DFT results

According to r²SCAN+rVV10, monoclinic Ho2PmK3S6 in C2/m, No. 12 has a CBM effective mass of 0.55 m0.
At the r²SCAN level, LiMnIrO6 in C2 shows a CBM effective mass of 3.40 m0.